Computed values

## amorphous gallium-zinc oxide (5:1 Ga:Zn), O atom (bonded to 3 Ga; 2.81 Å from the defect) at an O vacancy (charge 0; the missing O was bonded to 3 Ga; nearest metals Ga at 1.5 Å, Ga at 1.6 Å, Ga at 2.2 Å, Ga at 3.4 Å and Ga at 3.7 Å)
HSE06 on r2SCAN geometries results
remark: such values missed their lab check; a learned potential made the glass
NQCC C_Q for ¹⁷O: 4.72 MHz

## amorphous indium-zinc oxide (2:1 In:Zn), O atom (bonded to 3 In and 1 Zn; 3.49 Å from the defect) at interstitial H (charge -1; as H on metal; nearest metals Zn at 1.7 Å, In at 1.8 Å, Zn at 3.0 Å, In at 3.2 Å and In at 3.3 Å)
DFT (r2SCAN) results
remark: such values missed their lab check; a learned potential made the glass; usually not the lowest form at this charge
NQCC C_Q for ¹⁷O: -1.82 MHz
EFG asymmetry parameter η: 0.59

## amorphous oxide with a metal composition of In:Ga:Zn = 1:3:2, O atom (bonded to 1 In, 1 Ga and 1 Zn at 1.81 to 2.09 Å), quenched, defect-free, sample ID 7
r2SCAN with semicore states results
remark: such values missed their lab check; a learned potential made the glass
NQCC C_Q for ¹⁷O: 5.11 MHz

## InGaZnO4 (amorphous, low density, 4.75 g/cm³), O atom (bonded to 1 In, 1 Ga and 1 Zn; 3.91 Å from the defect) at interstitial H (charge +1; as a hydroxyl; nearest metals Zn at 2.4 Å, Ga at 2.5 Å, Zn at 2.7 Å, Zn at 3.3 Å and Zn at 3.3 Å)
LAK on r2SCAN geometries results
remark: such values missed their lab check; a learned potential made the glass; includes a lasting rearrangement of the glass
NQCC C_Q for ¹⁷O: 5.68 MHz